Calculated properties

When beta-SiC is calculated with DFT (PBEsol) (remark: doubtful: it includes the strain energy of another functional's geometry), the energy relative to the R3m structure is 0.96 meV/atom.